Computed values

Calculations on CuTa3O8 (copper tantalum oxide) (space group Pmmn) with SevenNet-l3i5 (machine-learned potential) yield a lowest optical phonon at the zone centre (negative if imaginary) of -114.0 cm⁻¹.